DFT results

PtPd₂K₂Te₄ in C2/m, no. 12 / HSE06 (remark: doubtful: the cell and its end members may not have kept one structure) / K₂Pt₃Te₄–K₂Pd₃Te₄ mixing energy (Fmmm endmembers as reference): -2.663 meV per atom